First-principles data

bixbyite In2O3 (space group Ia-3), Ga on In's site next to N on O's site, charge 0, spin 1/2, on the In site with 6 O at a mean 2.19 Å, about C1 symmetry / PBEsol on HSE06 geometries / net spin magnetization summed over all Ga sites -0.01 electrons / net spin magnetization summed over all In sites 0.01 electrons / net spin magnetization summed over all N sites 0.74 electrons / net spin magnetization summed over all O sites 0.26 electrons
β-Ga2O3, nearest-neighbor Ga_i–N_O pair, net charge +1, electron spin 1/2, host O site with 3 bonds to Ga averaging 1.87 Å, symmetry close to Cs / PBEsol on HSE06 geometries (remark: this charge is never the stable one) / net spin magnetization summed over all Ga sites 0.46 electrons / net spin magnetization summed over all N sites 0.00 electrons / net spin magnetization summed over all O sites 0.54 electrons
diamond-cubic Ge (space group Fd-3m), Ga on Ge's site next to a vacancy of Ge, at the measured lattice, charge 0, spin 1/2, about Cs symmetry / PBEsol on HSE06 geometries (remark: sensitive to the k-mesh) / net spin magnetization summed over all Ga sites 0.01 electrons / net spin magnetization summed over all Ge sites 0.99 electrons
rutile (TiO2), nearest-neighbor V_O–Ga_Ti pair, defect charge +2, electron spin 1/2, point symmetry ~C1 / r2SCAN on HSE06 geometries / net spin magnetization summed over all Ga sites -0.01 electrons / net spin magnetization summed over all O sites 1.07 electrons / net spin magnetization summed over all Ti sites -0.06 electrons